Computed values

formula	system	theory	remark	result
interstitial N at the metastable form of the coincidence interface of C54 TiSi2(001) with N-terminated wurtzite AlN(000-1)	one solute atom per 0.79 nm², matched at 4:9 surface cells, rotated by 0.1°, AlN strained by 2.5% and 1.9%, with a the shortest axis and c the longest	r²SCAN	this method missed its lab check; an idealized interface, with no sites tried inside the AlN; the clean interface may be only metastable; the conductor would break within itself first	Rice-Wang change in the work of separation per solute atom (negative if embrittling) (solute on the TiSi2 fracture surface) 0.27 eV; change in the work of separation per area (solute on the TiSi2 fracture surface) 0.06 J/m²
S substituting for Sc at the Al$_3$Sc(111)/Ti-terminated TiN(111) coincidence interface	one solute atom per 0.87 nm², matched at 1:4 surface cells, rotated by 0°, TiN strained by -3.4% and -3.4%	GGA-PBEsol	the same calculation in r2SCAN missed its lab check; an idealized interface, with no sites tried inside the TiN; the conductor would break within itself first	Rice-Wang change in the work of separation per solute atom (negative if embrittling) (solute on the TiN fracture surface) -1.07 eV